Hg2 Mo1 O4 in P2/c, no. 13 by r2SCAN → density 6.88 g/cm³, cohesion energy 3.91 eV atom⁻¹
O9 Ti4 Tl2 in C2/m, no. 12 by r2SCAN → density 5.88 g/cm³, formation energy ΔEcp relative to the most competing phases 1 meV/atom, cohesion energy 6.07 eV atom⁻¹
Cu2 P4 Rb5 Ta1 in Pc, no. 7 by r2SCAN → density 3.72 g/cm³, formation energy ΔEcp relative to the most competing phases 41 meV/atom, cohesion energy 3.23 eV atom⁻¹
Ac1 C6 in P6/mmm, no. 191 by PBEsol → density 6.08 g/cm³, Fermi-level density of states 0.22 per eV per atom
TcSb in Pnma by r2SCAN+rVV10 → density 10.02 g/cm³, cohesion energy 4.67 eV atom⁻¹, Fermi-level density of states 0.748 per eV per atom
Ba1 F4 Sn1 in P4/nmm, no. 129 by r2SCAN+rVV10 → density 5.49 g/cm³, formation energy ΔEcp relative to the most competing phases -40 meV/atom, cohesion energy 4.93 eV atom⁻¹ [measured: density = 5.15 g/cm³ (tetragonal, X-ray density)]
Ga1 Mg3 N1 in Pm-3m, no. 221 by PBEsol → density 3.36 g/cm³, Fermi-level density of states 0.30 per eV per atom
As1 Cu1 F2 Ra2 in R3m, no. 160 by PBEsol → density 7.43 g/cm³, Fermi-level density of states 0.00 per eV per atom
Al1 Lu1 in Pnma, no. 62 by r2SCAN+rVV10 → density 7.24 g/cm³, formation energy ΔEcp relative to the most competing phases 63 meV/atom, cohesion energy 4.55 eV atom⁻¹, Fermi-level density of states 0.73 per eV per atom
Cs1 Nb1 O3 in Amm2, no. 38 by r2SCAN+rVV10 → density 5.38 g/cm³, formation energy ΔEcp relative to the most competing phases 120 meV/atom, cohesion energy 5.87 eV atom⁻¹
O2 Pd1 in Pnnm, no. 58 by r2SCAN → density 7.33 g/cm³, formation energy ΔEcp relative to the most competing phases -19 meV/atom, cohesion energy 3.71 eV atom⁻¹ [measured: O2 Pd1 (rutile, P42/mnm): density = 7.44 g/cm³ (powder, pycnometric)]
C2 La1 Th1 in R-3m, no. 166 by r2SCAN → density 8.44 g/cm³, formation energy ΔEcp relative to the most competing phases 226 meV/atom, cohesion energy 6.40 eV atom⁻¹, Fermi-level density of states 0.87 per eV per atom